Q: What does DFT (LDA) give for Ge₂N₄Sn in Imma ((001) biaxial strain, ε = +0.75%)?
A: The hole eff. mass (directional harmonic avg.) is 0.739 m_e.

Task: estimate the DFT (PBE) result for Mn₂NNi₂ in Cmmm.
Answer: formation enthalpy -0.15 eV per atom

Q: What does DFT (PBE) give for Cu₅In₃O₄ in Cm (pressurized to 7.5 GPa) (remark: doubtful)?
A: The density of states within about 0.4 eV of the Fermi energy is 0.185 states/eV per atom.

Q: What does rev-vdW-DF2 give for GeMo₂SnTe₆ in R3 ((0001) biaxial strain, ε = -1%)?
A: The lattice constant a is 7.156 Å, the unit-cell edge length c is 19.52 Å, the ρ is 6.610 g/cm3, the mean nearest-neighbour distance is 2.761 Å, the shortest bond length from Sn to its first coordination sphere is 3.015 Å and the d_max from Sn to its first coordination shell is 3.795 Å.